{"formula": "Y2Hf3N6", "sg": "C2/m", "xc": "r²SCAN", "net magnetic moment [μB per atom]": 0.00}
{"formula": "tetragonal WSi2O6", "sg": "I-42m", "xc": "r²SCAN+U", "net magnetic moment [μB per atom]": 0.00}
{"formula": "rhombohedral MgNiO3", "sg": "R-3", "xc": "r²SCAN+rVV10", "net magnetic moment [μB per atom]": 0.00}
{"formula": "orthorhombic BaDyAgTe3", "sg": "Cmcm", "xc": "r²SCAN+rVV10", "remark": "4f moments left out", "net magnetic moment [μB per atom]": 0.00}
{"formula": "orthorhombic Zn7GaCrSn3ON11", "sg": "Pmn21", "xc": "MS2", "net magnetic moment [μB per atom]": 0.00}
{"formula": "rhombohedral Ar2CrF10", "sg": "R-3m", "xc": "r²SCAN+rVV10", "net magnetic moment [μB per atom]": 0.00}
{"formula": "orthorhombic Dy2Se5", "sg": "Cmcm", "xc": "r²SCAN+rVV10", "remark": "4f moments left out", "net magnetic moment [μB per atom]": 0.00}
{"formula": "cubic ordered GaAs0.875P0.125", "sg": "F-43m", "xc": "r²SCAN", "net magnetic moment [μB per atom]": 0.00}
{"formula": "triclinic ZrMo6S8", "sg": "P1", "xc": "r²SCAN", "net magnetic moment [μB per atom]": 0.00}
{"formula": "orthorhombic Cs2BaCdBiAs", "sg": "Pmc21", "xc": "r²SCAN+rVV10", "net magnetic moment [μB per atom]": 0.00}
{"formula": "W2Re2CN", "sg": "P-6m2", "xc": "PBEsol", "net magnetic moment [μB per atom]": 0.00}
{"formula": "tetragonal CuBe2InSe4", "sg": "I-42m", "xc": "HSE06", "net magnetic moment [μB per atom]": 0.00}
{"formula": "tetragonal Y4Sb3Te5", "sg": "P-42m", "xc": "r²SCAN+rVV10", "net magnetic moment [μB per atom]": 0.00}
{"formula": "tetragonal ordered Cd0.5Zn0.5Se", "sg": "I-42d", "xc": "r²SCAN+rVV10", "net magnetic moment [μB per atom]": 0.00}
{"formula": "orthorhombic Ba3Ga2Ge2", "sg": "Immm", "xc": "r²SCAN", "net magnetic moment [μB per atom]": 0.00}
{"formula": "Ba4Zn3Ga5", "sg": "P-6m2", "xc": "r²SCAN", "remark": "the magnetic order is undecided", "net magnetic moment [μB per atom]": 0.01}
{"formula": "triclinic Cs3CuO3", "sg": "P-1", "xc": "r²SCAN", "net magnetic moment [μB per atom]": 0.00}
{"formula": "hexagonal TmBO3", "sg": "P-62c", "xc": "PBE0", "remark": "4f moments left out", "net magnetic moment [μB per atom]": 0.00}
{"formula": "trigonal ordered SnSb0.5As1.5", "sg": "P-3m1", "xc": "r²SCAN+rVV10", "net magnetic moment [μB per atom]": 0.00}
{"formula": "cubic Ca6ZrO8", "sg": "Fm-3m", "xc": "r²SCAN", "net magnetic moment [μB per atom]": 0.00}
{"formula": "cubic Sn2TaMoO6", "sg": "Fm-3m", "xc": "r²SCAN+U", "net magnetic moment [μB per atom]": 0.00}
{"formula": "hexagonal LaNb3O6", "sg": "P6322", "xc": "HSE06", "net magnetic moment [μB per atom]": 0.00}
{"formula": "Mg2PdAgGeSb", "sg": "P21/m", "xc": "r²SCAN+rVV10", "net magnetic moment [μB per atom]": 0.00}
{"formula": "tetragonal LiBeAs", "sg": "P4/nmm", "xc": "r²SCAN", "net magnetic moment [μB per atom]": 0.00}
{"formula": "monoclinic Li4MgZr15N20", "sg": "Pm", "xc": "r²SCAN", "net magnetic moment [μB per atom]": 0.00}
{"formula": "tetragonal Zn2SiSe4", "sg": "I-42m", "xc": "r²SCAN+rVV10", "net magnetic moment [μB per atom]": 0.00}
{"formula": "cubic SrTiO3", "xc": "r²SCANh", "net magnetic moment [μB per atom]": 0.00}
{"formula": "tetragonal GaSiSb", "sg": "P41212", "xc": "r²SCANh", "net magnetic moment [μB per atom]": 0.00}
{"formula": "tetragonal Al2MoO6", "sg": "P42/mnm", "xc": "r²SCAN", "net magnetic moment [μB per atom]": 0.00}
{"formula": "triclinic C17H50Br", "sg": "P1", "xc": "r²SCAN+rVV10", "remark": "the magnetic order is undecided", "net magnetic moment [μB per atom]": 0.01}
{"formula": "L21 Ru2MnGe", "xc": "r²SCAN", "net magnetic moment [μB per atom]": 0.00}
{"formula": "triclinic La2TaNbO2N4", "sg": "P1", "xc": "r²SCAN", "net magnetic moment [μB per atom]": 0.00}